Calculated properties

We ran LAK on La on Ti's site in a stack of amorphous HfO2 and amorphous SiO2 between TiN(001) electrodes with 1.7 more O per nm² (0.6 Å from the electrode's outer plane at interface 1 (with the amorphous HfO2), at a site bonded to 5 N + 1 O, 8.6×10¹³ per cm²) (remark: one site in one model) and found that its Q$_{Bader}$(La) is 1.85 e.
When a top La atom (originally bonded to 6 O) carrying 3 Cl and 2 NH3 (the surface has 3 H on its O atoms) on bare hexagonal La2O3(0001) (1.20 nm² cell) is calculated with r2SCAN+rVV10 (remark: a state may be metastable), the net Bader charge on the La atom is 2.14 e, the net Bader charge of all ligands is -2.33 e, the displacement of the La atom away from the surface is 1.25 Å, the smallest bond length linking the lanthanum atom to the surface is 2.30 Å and the residual coordination number of the La atom to the surface is 3.